First-principles data

| Formula | System | Theory | Remark | Integrated IR absorption intensity per cell, polarised along the surface normal [km/mol] |
|---|---|---|---|---|
| (101)-oriented alpha-cristobalite SiO2 with 4.9 Q3 Si-OH surface sites per nm² | band of the Si-O stretch of OH bonded to Si (the lower in wavenumber of 2 such; one mode per cell) at the reacting site after the step O-SiMe3* + ZrCp(NMe2)3 → O-Zr(C5H5)(NMe2)2* + SiMe3(NMe2) (earlier: SiMe3(NMe2) binds at O-H and loses NMe2 as HNMe2), 1.6 nm² supercell | rev-vdW-DF2 | not checked against measurements; the product may have lower forms | 26 |
| Si(100)-(2×1) with coadsorbed OH and H (one pair per dimer, all OH along one edge of the dimer row) | band of the C-C stretch of CH3 bonded to C (mixed with the rock of CH3 bonded to C; the higher in wavenumber of 2 such; 2 modes per cell) at the reacting site after the step O-H* + Hf(NEtMe)4 → O-Hf(NEtMe)3* + HNEtMe, 1.2 nm² supercell | r2SCAN+rVV10 | not checked against measurements; the product may have lower forms | 1.9 |
| clean (0001) surface of ruthenium | band of the up-and-down vibration of H bonded to three Ru (one mode per cell) at the reacting site after the step H2O → OH* + H* (H2O dissociates at a bond to H), 1.0 nm² supercell | r2SCAN+rVV10 | not checked against measurements; the product may have lower forms | 0.3 |
| (0001) surface of β-Si3N4 bearing 6.0 NH2 and 6.0 NH per square nanometer | band of the twist of NH2 bonded to Hf and Si (mixed with the wag of NH2 bonded to Hf and Si; the higher in wavenumber of 2 such; one mode per cell) at the reacting site before the step N-HfCl(NH2)2* + NH3 → N-Hf(NH2)3* + HCl (earlier: HfCl4 binds at N-H and loses Cl as HCl, then NH3 replaces the grafted group's Cl with NH2, releasing HCl (twice)), 1.5 nm² supercell | r2SCAN+rVV10 | not checked against measurements | 11 |
| p(2×2) asymmetric-dimer phase of bare Ge(100) | band of the symmetric N-C stretch of CH3 bonded to N (the lower in wavenumber of 2 such; one mode per cell) at the reacting site after the step Hf(NMe2)4 → Hf(NMe2)3* + NMe2*, 1.3 nm² supercell | DFT (PBEsol) | not checked against measurements; another conformer than in r2SCAN+rVV10; the product may have lower forms | 2.8 |
| amorphous InGaZnO4 with 6.9 OH per nm² | band of the Ga-O stretch of OH bonded to Ga (one mode per cell) at the reacting site after the step O-SiH3* + H2O → O-SiH2(OH)* + H2 (earlier: SiH3(NiPr2) binds at O-H and loses NiPr2 as HNiPr2), 1.2 nm² cell | r2SCAN+rVV10 | not checked against measurements; one small patch, and a learned potential made the glass; the product may have lower forms | 12 |
| clean (110) surface of molybdenum | band of the C-C stretch of CH3 bonded to C (mixed with the rock of CH3 bonded to C; symmetric N-C stretch of CH bonded to two C and N; the highest in wavenumber of 3 such; one mode per cell) at the reacting site after the step SiH3(NiPr2) → SiH3* + NiPr2*, 1.1 nm² supercell | r2SCAN+rVV10 | not checked against measurements; the product may have lower forms | 0.8 |
| GaAs(110), with one OH on each top Ga and one H on each top As | band of the bend of OH bonded to Ga (5 modes per cell) at the reacting site before the step O-H* + MoO2Cl2 → O-MoO2Cl* + HCl, 1.4 nm² cell | DFT (PBEsol) | not checked against measurements | 92 |